Computed values

Calculations on PtCu5 in P2/m with HSE06 yield a mean density of states in a window of roughly ±0.4 eV centred on EF of 0.220 states/eV per atom.
With HSE06, we obtain for Sc2Zr2CoNiZn2 in I4mm a mean density of states in a window of roughly ±0.4 eV centred on EF of 0.534 states/eV per atom, a Hill shear modulus of 34.52 GPa, an aggregate Young's modulus Y (VRH) of 93.16 GPa, a highest Γ-point phonon frequency of the simulation cell of 256.0 cm^-1, a formation energy referenced to the P4mm phases of ScZrCoZn and ScZrNiZn of 129.7 meV atom⁻¹ and a Voigt-Reuss-Hill Poisson ratio ν_VRH of 0.349.